Computed values

An In atom (bonded to 6 O; 3.54 Å from the defect) at interstitial H (charge -1; as a hydroxyl; nearest metals Zn at 2.6 Å, In at 2.7 Å, In at 2.7 Å, In at 2.7 Å and In at 2.9 Å) in amorphous InGaZnO4 (cooled at 270 K/ps) was studied in HSE06 on r2SCAN geometries (remark: such values missed their lab check, which had only other elements; a learned potential made the glass; it may ionize in a larger cell; metals trap two of the electrons, and in HSE06 such forms are almost never as stable as charge +1), where its C_Q (e²qQ/h) of ¹¹⁵In equals -102 MHz.
an isolated Pd⁰–Sb⁰ atom pair (lowest-lying state found, unrestricted orbitals) was studied in scalar-relativistic LDA (remark: unlike r2SCAN's), where its excess of α over β electrons at an interatomic distance of 0.4 Å equals 1, its excess of α over β electrons at an interatomic distance of 0.5 Å equals 3, its excess of α over β electrons at an interatomic distance of 1.2 Å equals 1, its excess of α over β electrons at an interatomic distance of 1.5 Å equals 1, its excess of α over β electrons at an interatomic distance of 1.6 Å equals 1 and its excess of α over β electrons at an interatomic distance of 2.2 Å equals 1.
Within rev-vdW-DF2, c-CH(SiCl2)CHCHCHCH on NiSi(111) with mixed Ni/Si termination is found to have an intra-adsorbate Si–C bond length of 1.89 angstrom and a maximum C–C bond distance in the adsorbate of 1.55 angstrom.
Within r²SCAN, slip by [0001] on (10-10) in ZnO (P63mc) (between atomic planes 1.87 Å apart) (remark: not checked against measurements; a relaxation didn't converge; the crystal came apart on this path, so it's no barrier to slip) is found to have an unstable stacking-fault energy, relaxed only along the normal of 2596 mJ/m², a normalised shear displacement at the peak of the γ-line, out-of-plane relaxation only of 0.5 and a theoretical shear strength from the maximum slope of the γ-surface slip path, with relaxation only perpendicular to the slip plane of 21.47 GPa.
dissociation of adsorbed cyclo[C(C(CH3)2)CH(O)CHC(CH2)CHCH] into cyclo[C(C(CH2)(CH3))CH(O)CHC(CH2)CHCH]* and H* on Ru(0001) was studied in RPBE//rev-vdW-DF2 (remark: not checked against measurements), where its reaction energy for separately adsorbed reactants and products equals -0.57 eV.
One HF molecule in a-SiCN:H with 39 at.% H (modeled as Si36N22C28H54) (lowest-energy interstitial site of one cell, centre 1.89 Å from the nearest pristine host atom, shortest contact with the host H···N 1.34 Å) was studied in r2SCAN+rVV10 (remark: not checked against measurements; the glass is a bond-switching model; for the intact gas, which may also react with the glass), where its incorporation energy relative to the isolated gas species (negative if bound) equals -0.74 eV and its ZPE term in the dissolution energy equals 0.02 eV.
the Ia-3 phase of In2O3 in which chlorine substitutes for 4.17% of the oxygen atoms (1.9×10²¹ dopants per cm³) (neutral dopants on a regular lattice, r2SCAN cell of the dopant-free crystal, SOC off) was studied in HSE06 on r2SCAN geometries (remark: not checked against measurements), where its Fermi velocity relative to that of the undoped band, corrected for supercell zone folding equals 1.02, its Bloch character of the unfolded band at the Fermi energy equals 96 %, its site-projected band weight on Cl (Fermi surface) equals 1.9 % and its projected weight of the undoped band on the atom to be replaced, at the Fermi surface equals 2.0 %.
(cyclopentadienyl)tris(dimethylamido)hafnium adsorbed on a full inhibitor layer of isopropanol (bound by iPrOH + OH* → C3H7O* + H2O; 5.0 per nm²), less one molecule per cell, on a-HfO2 (6.7 OH/nm²) (1.19 nm² periodic slab, gas held at 10 Pa) was studied in transition-state theory on r2SCAN+rVV10 (remark: not checked against measurements; one patch of a glass that a learned potential made; with estimated vibrations), where its log10 θ_mol,eq (fractional, non-reactive) at 250 °C equals -9.5.
Within transition-state theory with Eckart tunneling on ωB97M-V//ωB97X-D3(BJ), the vapor-phase ligand metathesis of CrO2Cl2 with BH3 giving CrH(O)2Cl and BH2Cl (remark: not checked against measurements; overstated, as the saddle lies below the reactants) is found to have a log10 k at 100 °C (high-pressure limit, k in cm³ molecule⁻¹ s⁻¹) of -12.0, a log10 k at 200 °C (high-pressure limit, k in cm³ molecule⁻¹ s⁻¹) of -12.2, a log10 k at 300 °C (high-pressure limit, k in cm³ molecule⁻¹ s⁻¹) of -12.3 and a log10 k at 400 °C (high-pressure limit, k in cm³ molecule⁻¹ s⁻¹) of -12.4.
Fe on Hf's site in HfZrO4 (Pc) (polar orthorhombic phase, Hf and Zr in alternate (001) planes, charge -1, spin 5/2, about C1 symmetry, nucleus: O with 1 Hf at 2.02 Å, 1 Fe at 2.07 Å and 1 Zr at 2.12 Å, 2.07 Å from the atom with the most spin) was studied in DD-PBE0 on HSE06 geometries, where its isotropic ¹⁷O hyperfine constant A_iso equals -11.1 MHz, its ¹⁷O dipolar hyperfine coupling T (A∥ = a_iso + 2T) equals -2.78 MHz, its C_Q(¹⁷O) equals 1.93 MHz and its spin-up minus spin-down electron count in the atom's Voronoi cell equals 0.104 electrons.
Sn-doped monoclinic Hf0.5Zr0.5O2 (P21/c) with 18.8% of cation sites substituted (fully relaxed, single Hf13Zr13Sn6O64 SQS) was studied in PBEsol (remark: not checked against measurements), where its shortest lattice parameter of the pseudocubic cell equals 5.120 angstrom, its b_pc (a_pc ≤ b_pc ≤ c_pc) equals 5.164 angstrom and its largest pseudocubic lattice parameter equals 5.322 angstrom.
Off-center P on Ti's site in TiSi2 (Fddd) (with a the shortest axis and c the longest) was studied in LAK + defect scattering theory (remark: not checked against measurements), where its direction-averaged residual resistivity per atomic percent in the dilute limit equals 29.4 μΩ cm per at.%.
a freestanding (100)-oriented rutile TiO2 (P42/mnm) film 6 cation layers thick (2×2 lateral supercell (A = 54 Å²), top and bottom surfaces each carrying 3 HF) was studied in r2SCAN+rVV10 (remark: not checked against measurements; sensitive to the arrangement of H), where its magnitude of the vacuum-level offset between the two faces equals 0.01 eV and its shift in bulk-based ionization potential from the bare-slab value (averaged over both surfaces) equals -0.05 eV.
Within ωB97M-V//ωB97X-D3(BJ), gaseous BClBr (name: bromochloroboron) is found to have an IP_ad of 7.10 eV.
Within ωB97M-V//ωB97X-D3(BJ), the gas-phase dissociation SnEt2Cl⁻ → SnEt2⁻ + Cl (remark: not checked against measurements) is found to have a dissociation energy (T = 0 K) of 4.60 eV.
Within r2SCAN+rVV10, polar orthorhombic (Pca21) ZrO2 with Sr on 3.12% of the cation sites and compensating vacancies on 1.56% of the O sites (clamped to the polar phase's (111) plane at 0% biaxial strain, in its own lowest orientation, one quasi-random Zr31SrO63 cell) (remark: not checked against measurements) is found to have a shortest lattice parameter of the pseudocubic cell of 5.066 angstrom, a b_pc (a_pc ≤ b_pc ≤ c_pc) of 5.105 angstrom and a largest pseudocubic lattice parameter of 5.281 angstrom.